{"formula": "gaseous NbI2⁻", "case": "quintet, anion of: niobium diiodide", "xc": "PBE0-D3(BJ)//ωB97X-D3(BJ)", "remark": "the singlet is spin-contaminated, so the true gap may differ much", "singlet–quintet electronic energy gap, E(singlet) − E(quintet) [eV]": 0.88}
{"formula": "gaseous WCl2", "case": "name: tungsten dichloride", "xc": "PBE0-D3(BJ)//ωB97X-D3(BJ)", "remark": "the singlet is spin-contaminated, so the true gap may differ much; a ground state's spin is unsure", "singlet–quintet electronic energy gap, E(singlet) − E(quintet) [eV]": 0.71}
{"formula": "gaseous RuF3Cl", "case": "name: chlorotrifluororuthenium", "xc": "PBE0-D3(BJ)//ωB97X-D3(BJ)", "remark": "a ground state's spin is unsure", "singlet–quintet electronic energy gap, E(singlet) − E(quintet) [eV]": 0.43, "ΔE(quintet → triplet) excluding zero-point energy [eV]": 0.36}
{"formula": "gaseous MoBr2(CO)", "case": "name: dibromo(carbonyl)molybdenum", "xc": "PBE0-D3(BJ)//ωB97X-D3(BJ)", "remark": "the singlet is spin-contaminated, so the true gap may differ much", "singlet–quintet electronic energy gap, E(singlet) − E(quintet) [eV]": 0.36}
{"formula": "gaseous RuCl2(OH)⁻", "case": "quintet, anion of: dichloro(hydroxo)ruthenium", "xc": "PBE0-D3(BJ)//ωB97X-D3(BJ)", "remark": "the singlet is spin-contaminated, so the true gap may differ much", "singlet–quintet electronic energy gap, E(singlet) − E(quintet) [eV]": 0.56}
{"formula": "gaseous WFCl2⁻", "case": "quintet, anion of: dichlorofluorotungsten", "xc": "PBE0-D3(BJ)//ωB97X-D3(BJ)", "remark": "the singlet is spin-contaminated, so the true gap may differ much; a ground state's spin is unsure", "singlet–quintet electronic energy gap, E(singlet) − E(quintet) [eV]": 0.56}
{"formula": "gaseous RuI3⁺", "case": "quintet, cation of: ruthenium triiodide", "xc": "ωB97M-V//ωB97X-D3(BJ)", "remark": "the singlet is spin-contaminated, so the true gap may differ much; a ground state's spin is unsure", "singlet–quintet electronic energy gap, E(singlet) − E(quintet) [eV]": 0.20}
{"formula": "gaseous RhCl2⁺", "case": "quintet, cation of: rhodium dichloride", "xc": "B2GP-PLYP-D3(BJ)//ωB97X-D3(BJ)", "remark": "the singlet is spin-contaminated, so the true gap may differ much; a ground state's spin is unsure", "singlet–quintet electronic energy gap, E(singlet) − E(quintet) [eV]": 0.36}
{"formula": "gaseous Cr(CO)3", "case": "name: tricarbonylchromium", "xc": "ωB97M-V//ωB97X-D3(BJ)", "remark": "a ground state's spin is unsure", "singlet–quintet electronic energy gap, E(singlet) − E(quintet) [eV]": 0.16, "ΔE(quintet → triplet) excluding zero-point energy [eV]": 0.47}
{"formula": "gaseous MoH(CO)⁻", "case": "quintet, anion of: carbonylhydridomolybdenum", "xc": "ωB97M-V//ωB97X-D3(BJ)", "remark": "the singlet is spin-contaminated, so the true gap may differ much; a ground state's spin is unsure", "singlet–quintet electronic energy gap, E(singlet) − E(quintet) [eV]": 0.53}
{"formula": "gaseous MoMe(CO)⁻", "case": "quintet, anion of: carbonyl(methyl)molybdenum", "xc": "r²SCAN-D4//ωB97X-D3(BJ)", "remark": "the singlet is spin-contaminated, so the true gap may differ much; a ground state's spin is unsure", "singlet–quintet electronic energy gap, E(singlet) − E(quintet) [eV]": 0.14}
{"formula": "gaseous MoCpH2⁻", "case": "quintet, anion of: (cyclopentadienyl)dihydridomolybdenum", "xc": "r²SCAN-D4//ωB97X-D3(BJ)", "remark": "the singlet is spin-contaminated, so the true gap may differ much", "singlet–quintet electronic energy gap, E(singlet) − E(quintet) [eV]": 0.45}
{"formula": "gaseous CoO2⁻", "case": "quintet, anion of: cobalt dioxide", "xc": "B2GP-PLYP-D3(BJ)//ωB97X-D3(BJ)", "remark": "the singlet is spin-contaminated, so the true gap may differ much", "singlet–quintet electronic energy gap, E(singlet) − E(quintet) [eV]": 0.08}
{"formula": "gaseous RuMeCl", "case": "name: chloro(methyl)ruthenium", "xc": "ωB97M-V//ωB97X-D3(BJ)", "remark": "the singlet is spin-contaminated, so the true gap may differ much; a ground state's spin is unsure", "singlet–quintet electronic energy gap, E(singlet) − E(quintet) [eV]": 0.43}
{"formula": "gaseous Ru(acac)⁻", "case": "quintet, anion of: (acetylacetonato)ruthenium", "xc": "r²SCAN-D4//ωB97X-D3(BJ)", "remark": "the singlet is spin-contaminated, so the true gap may differ much", "singlet–quintet electronic energy gap, E(singlet) − E(quintet) [eV]": 0.29}
{"formula": "gaseous Ru(dmae)⁻", "case": "quintet, anion of: (2-dimethylaminoethoxo)ruthenium", "xc": "PBE0-D3(BJ)//ωB97X-D3(BJ)", "remark": "the singlet is spin-contaminated, so the true gap may differ much", "singlet–quintet electronic energy gap, E(singlet) − E(quintet) [eV]": 0.41}
{"formula": "gaseous WCl(NH2)", "case": "name: amidochlorotungsten", "xc": "ωB97M-V//ωB97X-D3(BJ)", "remark": "the singlet is spin-contaminated, so the true gap may differ much; a ground state's spin is unsure", "singlet–quintet electronic energy gap, E(singlet) − E(quintet) [eV]": 0.46}
{"formula": "gaseous WClBr", "case": "name: bromochlorotungsten", "xc": "PBE0-D3(BJ)//ωB97X-D3(BJ)", "remark": "the singlet is spin-contaminated, so the true gap may differ much; a ground state's spin is unsure", "singlet–quintet electronic energy gap, E(singlet) − E(quintet) [eV]": 0.77}
{"formula": "gaseous Cr(PF3)3", "case": "name: tris(trifluorophosphine)chromium", "xc": "B2GP-PLYP-D3(BJ)//ωB97X-D3(BJ)", "remark": "a ground state's spin is unsure", "singlet–quintet electronic energy gap, E(singlet) − E(quintet) [eV]": -0.83}
{"formula": "gaseous ReH3", "case": "name: rhenium trihydride", "xc": "ωB97M-V//ωB97X-D3(BJ)", "remark": "the singlet is spin-contaminated, so the true gap may differ much; a ground state's spin is unsure", "singlet–quintet electronic energy gap, E(singlet) − E(quintet) [eV]": 0.46}
{"formula": "gaseous RuMe⁺", "case": "quintet, cation of: methylruthenium", "xc": "PBE0-D3(BJ)//ωB97X-D3(BJ)", "remark": "the singlet is spin-contaminated, so the true gap may differ much; a ground state's spin is unsure", "singlet–quintet electronic energy gap, E(singlet) − E(quintet) [eV]": 0.75}
{"formula": "gaseous Mo(allyl)(CO)⁺", "case": "quintet, cation of: (allyl)(carbonyl)molybdenum", "xc": "B2GP-PLYP-D3(BJ)//ωB97X-D3(BJ)", "remark": "the singlet is spin-contaminated, so the true gap may differ much; a ground state's spin is unsure", "singlet–quintet electronic energy gap, E(singlet) − E(quintet) [eV]": 0.22}
{"formula": "gaseous RuHCl", "case": "name: chlorohydridoruthenium", "xc": "r²SCAN-D4//ωB97X-D3(BJ)", "remark": "the singlet is spin-contaminated, so the true gap may differ much; a ground state's spin is unsure", "singlet–quintet electronic energy gap, E(singlet) − E(quintet) [eV]": 0.37}
{"formula": "gaseous RuH2F⁺", "case": "quintet, rearranged, cation of: fluorodihydridoruthenium", "xc": "ωB97M-V//ωB97X-D3(BJ)", "remark": "the singlet is spin-contaminated, so the true gap may differ much", "singlet–quintet electronic energy gap, E(singlet) − E(quintet) [eV]": 0.51}